When an O atom (in C4H10AlO; bonded to C and Al, and to Si of the surface) of reacted AlMe2(OiPr) (split into C4H10AlO (on Co and Si) and CH3 (on Si)) on clean CoSi₂(111) with the surface stacking sequence Si/Co/Si (adsorbed at an areal density of 0.91/nm²) is calculated with PBEsol ΔSCF on r2SCAN+rVV10 geometries (remark: its lab check passed, but had no case like this; other products may be lower), the O 1s core-level binding energy relative to EF (calibrated against one experimental peak) is 532.53 eV. We ran HSE06 ΔSCF on r2SCAN+rVV10 geometries on an O atom (in C3H6O2; bonded to H and C) of reacted EtCOOH (inserted into a surface Si-Si bond) on Si(100)-(2×1), with one OH and one H on each dimer, and every OH on the same side of the row (coverage 0.85 per nm²) (remark: other products may be lower) and found that its O 1s binding energy (referenced to the vacuum level of the adsorbate-free surface, calibrated to one measured line) is 537.16 eV. When a surface O atom (bonded to 3 Zn, and to Si of the adsorbate; 1.5 Å below the adsorbate-free surface's top heavy atom) beside intact adsorbed SiH2I2 on bare non-crystalline InGaZnO₄ (adsorbed at an areal density of 0.86/nm²) is calculated with HSE06 ΔSCF on r2SCAN+rVV10 geometries (remark: its lab check passed, but had no case like this; one small patch, and a learned potential made the glass; at best metastable, as a reacted form is lower), the O 1s binding energy (referenced to the vacuum level of the adsorbate-free surface, calibrated to one measured line) is 537.65 eV and the O 1s binding energy shift relative to the substrate peak is 1.60 eV. When a surface O atom (bonded to Si, and to Si of the adsorbate; 0.4 Å below the adsorbate-free surface's top heavy atom) beside the adsorbed product of the step O-SiCl3* + H2O → O-SiCl2(OH)* + HCl (earlier: SiCl4 binds at O-H and loses Cl as HCl) on α-cristobalite SiO₂(101) with 4.9 Q³ silanols/nm² (adsorbed at an areal density of 0.61/nm²) is calculated with PBEsol ΔSCF on r2SCAN+rVV10 geometries (remark: its lab check passed, but had no case like this; the product may have lower forms), the O 1s binding energy (referenced to the vacuum level of the adsorbate-free surface, calibrated to one measured line) is 538.14 eV and the O 1s binding energy shift relative to the substrate peak is 0.20 eV. We ran r2SCAN ΔSCF on r2SCAN+rVV10 geometries on a surface O atom (bonded to 3 Al, and to Sn of the adsorbate; 0.1 Å below the adsorbate-free surface's top heavy atom; one of 3 alike) beside reacted SnCl4 (split into Cl3Sn (on Al and O) and Cl (on Al)) on pristine α-Al₂O₃(0001) (adsorbed at an areal density of 0.73/nm²) (remark: its lab check passed, but had no case like this; other products may be lower) and found that its O 1s binding energy (referenced to the vacuum level of the adsorbate-free surface, calibrated to one measured line) is 536.93 eV, its O 1s binding energy shift relative to the substrate peak is 1.59 eV, its O 1s CLS in the initial-state approximation, relative to the substrate peak is 1.75 eV and its O 1s core-level shift from the substrate line (final-state part only) is -0.16 eV. We ran r2SCAN ΔSCF on r2SCAN+rVV10 geometries on an O atom (bonded to C and Si, and to Hf of the surface) of intact adsorbed SiMe3(OEt) on hydroxylated monoclinic HfO2(-111), with 2.3 terminal OH and 2.3 bridging OH per nm² (coverage 0.76 per nm²) (remark: its lab check passed, but had no case like this) and found that its O 1s binding energy (referenced to the vacuum level of the adsorbate-free surface, calibrated to one measured line) is 537.76 eV, its O 1s binding energy shift relative to the substrate peak is 2.56 eV, its O 1s CLS in the initial-state approximation, relative to the substrate peak is 1.60 eV and its O 1s core-level shift from the substrate line (final-state part only) is 0.96 eV. When an O atom (bonded to 2 Hf at 2.03 to 2.04 Å and 1 Ta at 2.14 Å; 2.1 Å into the monoclinic HfO2(001) from the electrode's outer plane) in a stack of m-HfO₂(001) between two TaC(001) contacts is calculated with LAK ΔSCF on r2SCAN geometries (remark: atoms' shifts narrowly missed their lab check; one small model of the interface; the oxide's binding energies are probably too high), the O 1s core-level binding energy referenced to EF and calibrated against one experimental peak is 530.82 eV. When an added O atom (bonded to 6 Ti at 2.19 to 2.24 Å; 4.3 Å into the electrode from the electrode's outer plane) at O on N's site (4.3 Å into the electrode from the electrode's outer plane) in a stack of amorphous HfO2 between TiN(001) electrodes with 5.2 more O per nm² is calculated with LAK ΔSCF on r2SCAN geometries (remark: atoms' shifts narrowly missed their lab check; one small model of the interface; the stack has a lower, rebuilt form), the O 1s core-level binding energy referenced to EF and calibrated against one experimental peak is 531.53 eV. We ran HSE06 ΔSCF on r2SCAN+rVV10 geometries on a surface O atom (bonded to Si, and to Hf of the adsorbate; accepting an H bond from N; level with the adsorbate-free surface's top heavy atom) beside intact adsorbed HfCl4 on β-Si₃N₄(0001) slab terminated by 6.0 OH and 6.0 NH per square nanometer of surface (adsorbed at an areal density of 0.67/nm²) (remark: its lab check passed, but had no case like this; the surface is metastable, as it has a lower form; a bond of the surface opens) and found that its O 1s binding energy (referenced to the vacuum level of the adsorbate-free surface, calibrated to one measured line) is 536.98 eV. When a surface O atom (bonded to 3 Ge; 2.4 Å below the surface's top heavy atom; one of 6 alike) of bare rutile-phase GeO₂ (110) substrate is calculated with r2SCAN ΔSCF on r2SCAN+rVV10 geometries (remark: its lab check passed, but had no case like this), the vacuum-referenced O 1s core-level binding energy calibrated against one experimental peak is 537.31 eV, the O 1s binding energy shift relative to the substrate peak is -0.69 eV, the O 1s CLS in the initial-state approximation, relative to the substrate peak is -0.66 eV and the O 1s core-level shift from the substrate line (final-state part only) is -0.03 eV. When the mean line of the regular O atoms inside the amorphous HfO2 in a stack of model 2 of the amorphous HfO₂/amorphous SiO₂ heterostructure is calculated with HSE06 ΔSCF (remark: one small model of the interface), the O 1s photoelectron binding energy Eb (from the a-HfO₂ valence-band top, scale anchored to one experimental line) is 527.53 eV. When a surface O atom (bonded to 3 Ru, and to B of the adsorbate; 0.1 Å above the adsorbate-free surface's top heavy atom) beside intact adsorbed BF3 on Ru(0001) surface with a 1/4 ML p(2×2) oxygen adlayer in hcp hollow sites (adsorbed at an areal density of 0.99/nm²) is calculated with PBEsol ΔSCF on r2SCAN+rVV10 geometries (remark: its lab check passed, but had no case like this), the O 1s core-level binding energy relative to EF (calibrated against one experimental peak) is 531.03 eV. When an O atom (bonded to C) of intact adsorbed tricarbonyl(1,3-cyclohexadiene)ruthenium on p(2×1)-O/Mo(110) (0.5 ML, threefold hollow) (adsorbed at an areal density of 0.89/nm²) is calculated with r2SCAN ΔSCF on r2SCAN+rVV10 geometries (remark: its lab check passed, but had no case like this; at best metastable, as a reacted form is lower), the O 1s core-level binding energy relative to EF (calibrated against one experimental peak) is 532.95 eV. When a surface O atom (bonded to 4 Mg, and to Zr of the adsorbate; 0.5 Å above the adsorbate-free surface's top heavy atom) beside intact adsorbed ZrCl4 on bare MgO(100) (coverage 0.71 per nm²) is calculated with r2SCAN ΔSCF on r2SCAN+rVV10 geometries (remark: its lab check passed, but had no case like this; a bond of the surface opens), the O 1s binding energy (referenced to the vacuum level of the adsorbate-free surface, calibrated to one measured line) is 535.73 eV, the O 1s binding energy shift relative to the substrate peak is 1.85 eV, the O 1s CLS in the initial-state approximation, relative to the substrate peak is 2.48 eV and the O 1s core-level shift from the substrate line (final-state part only) is -0.63 eV. We ran PBEsol ΔSCF on r2SCAN geometries on an O atom (bonded to 2 Hf at 1.99 to 2.12 Å and 1 Ru at 2.30 Å; 1.9 Å into the amorphous HfO2 from the electrode's outer plane) in a stack of a-HfO₂ between ruthenium (0001) contacts (remark: atoms' shifts narrowly missed their lab check; one small model of the interface; the stack has a lower, rebuilt form; the oxide's binding energies are probably too high) and found that its O 1s core-level binding energy referenced to EF and calibrated against one experimental peak is 530.58 eV. We ran RPBE ΔSCF on r2SCAN+rVV10 geometries on an O atom (bonded to 3 W of the surface) of reacted N2O (split into N2 (on W) and O (on W)) on pristine W(110) (adsorbed at an areal density of 0.88/nm²) (remark: its lab check passed, but had no case like this; other products may be lower) and found that its O 1s core-level binding energy relative to EF (calibrated against one experimental peak) is 530.61 eV. We ran r2SCAN ΔSCF on r2SCAN+rVV10 geometries on an O atom (bonded to O, and to Ir of the surface) of intact adsorbed O3 on Ir(111) with one fcc-bound O atom per four top-layer Ir atoms (2×2 periodicity) (adsorbed at an areal density of 0.98/nm²) (remark: at best metastable, as a reacted form is lower) and found that its O 1s core-level binding energy relative to EF (calibrated against one experimental peak) is 530.67 eV. We ran PBEsol ΔSCF on r2SCAN+rVV10 geometries on a surface O atom (bonded to H and 2 Ga; 0.1 Å below the adsorbate-free surface's top heavy atom) beside reacted acetic acid (split into C2H3O2 (on Ga) and H (on O)) on bare β-Ga2O3(010) (coverage 0.73 per nm²) (remark: its lab check passed, but had no case like this; the surface is metastable, as it has a lower form; other products may be lower) and found that its O 1s binding energy (referenced to the vacuum level of the adsorbate-free surface, calibrated to one measured line) is 538.54 eV and its O 1s binding energy shift relative to the substrate peak is 2.11 eV. When an O atom (in C2F3O2; bonded to C, and to Ti of the surface) of the adsorbed product of the step OH* + CF3COOH → O2CCF3* + H2O on hydroxyl-covered anatase TiO₂(001) with a terminal OH density of 4.7 × 10¹⁴ cm⁻² (adsorbed at an areal density of 0.78/nm²) is calculated with PBEsol ΔSCF on r2SCAN+rVV10 geometries (remark: its lab check passed, but had no case like this; the real surface's full reconstruction is left out; the product may have lower forms), the O 1s binding energy (referenced to the vacuum level of the adsorbate-free surface, calibrated to one measured line) is 537.73 eV and the O 1s binding energy shift relative to the substrate peak is 2.04 eV. We ran HSE06 ΔSCF on r2SCAN+rVV10 geometries on a surface O atom (bonded to H and 2 Zr, and to Hf of the adsorbate; 0.2 Å below the adsorbate-free surface's top heavy atom) beside the adsorbed product of the step O-HfCl3* + H2O → O-HfCl2(OH)* + HCl (earlier: HfCl4 binds at O-H and loses Cl as HCl) on hydroxylated monoclinic ZrO2(-111), with 4.5 bridging OH per nm² (coverage 0.75 per nm²) (remark: its lab check passed, but had no case like this; the product may have lower forms) and found that its O 1s binding energy (referenced to the vacuum level of the adsorbate-free surface, calibrated to one measured line) is 536.78 eV and its O 1s binding energy shift relative to the substrate peak is 2.15 eV. When an O atom (in ClMoO2; bonded to Mo, and to Cu of the surface) of reacted MoO2Cl2 (split into ClMoO2 (on Cu) and Cl (on Cu)) on pristine Cu(100) (adsorbed at an areal density of 0.99/nm²) is calculated with RPBE ΔSCF on r2SCAN+rVV10 geometries (remark: its lab check passed, but had no case like this; other products may be lower), the O 1s core-level binding energy relative to EF (calibrated against one experimental peak) is 530.26 eV. When a surface O atom (bonded to 3 Ir; 1.1 Å below the surface's top heavy atom; one of 12 alike) of clean (110) surface of IrO₂ is calculated with RPBE ΔSCF on r2SCAN+rVV10 geometries (remark: its lab check passed, but had no case like this; the thin slab distorts), the O 1s core-level binding energy relative to EF (calibrated against one experimental peak) is 530.25 eV and the O 1s binding energy shift relative to the substrate peak is -0.05 eV. When an O atom (bonded to 3 Hf at 2.07 to 2.23 Å; 5.0 Å into the amorphous HfO2 from the electrode's outer plane) in a stack of W(110)/a-HfO₂/W(110) stack with 6.2 extra O atoms per nm² is calculated with PBEsol ΔSCF on r2SCAN geometries (remark: atoms' shifts narrowly missed their lab check; one small model of the interface; the stack has a lower, rebuilt form; the oxide's binding energies are probably too high), the O 1s core-level binding energy referenced to EF and calibrated against one experimental peak is 531.09 eV. When an O atom (bonded to 2 O) of intact adsorbed O3 on bare (010) surface of NiSi (space group Pnma, b < a and b < c) (adsorbed at an areal density of 0.89/nm²) is calculated with RPBE ΔSCF on r2SCAN+rVV10 geometries (remark: its lab check passed, but had no case like this; the thin slab distorts; the surface is metastable, as it has a lower form; at best metastable, as a reacted form is lower), the O 1s core-level binding energy relative to EF (calibrated against one experimental peak) is 532.59 eV.